{"formula": "MnNa₃Cl₆", "sg": "P2₁/c", "xc": "r²SCAN+U", "density [g/cm³]": 2.45, "decomposition energy ΔEd (compound minus competing phases) [meV/atom]": 18}
{"formula": "Ni₃Li₂O₃F₂", "sg": "I4/mmm", "xc": "r²SCAN+U", "density [g/cm³]": 5.18, "decomposition energy ΔEd (compound minus competing phases) [meV/atom]": 42}
{"formula": "CoTl₂I₄", "sg": "I4̄2m", "xc": "r²SCAN", "E_f [eV per atom]": -0.55}
{"formula": "BaPS₃", "sg": "P2₁/c", "xc": "PBE", "density [g/cm³]": 3.24, "decomposition energy ΔEd (compound minus competing phases) [meV/atom]": -58, "atomization energy per atom [eV per atom]": 4.11}
{"formula": "Ruddlesden-Popper Sr3Cr2O7", "sg": "I4/mmm", "xc": "r²SCAN+U", "magnetic moment per atom [μB/atom]": 0.00}
{"formula": "MnLaTlO₄", "sg": "P4/nmm", "xc": "r²SCAN", "E_f [eV per atom]": -2.24}
{"formula": "FeNbO3", "sg": "Pnma", "xc": "r²SCAN+U", "largest local moment [μ_B]": 3.38, "Js [T]": 0.63, "absolute DOS spin polarization at EF [%]": 100, "E(lowest non-FM order) − E(FM) [meV per magnetic atom]": 52}
{"formula": "Au₂LiRbTe₂", "sg": "Cmme", "xc": "r²SCAN+rVV10", "magnetic moment per atom [μB/atom]": 0.00}